crystal & symmetry & system & theory & remark & result \\
\hline
(100) CuAs2 surface & P21/c, No. 14 & Cu termination above As & r2SCAN & - & change in distance of the outermost Cu atoms from the slab midplane on relaxation -0.34 Å \\
(001) triclinic calcium arsenate fluoride apatite surface & - & CaF termination above As, from the bulk band edges & r2SCAN & - & ionization potential (IP) 6.6 eV \\
(0001) MnPd5 surface & P-62m, No. 189 & 3 Pd termination above MnPd2 and, on the other side, MnPd2 termination above 3 Pd & r2SCAN & - & mean specific surface energy 1.48 J m-2; average of the principal surface stresses (mean of both faces, tension positive) 2.2 N/m \\
Sc6MoO12 & R-3, No. 148 & point defect Mo_Sc & r2SCAN with HSE06 band edges & further charges may be stable & ε(2+/3+) − E_v 2.87 eV; E_c − ε(2+/3+) 0.93 eV; ε(+/2+) − E_v 3.02 eV; E_c − ε(+/2+) 0.78 eV \\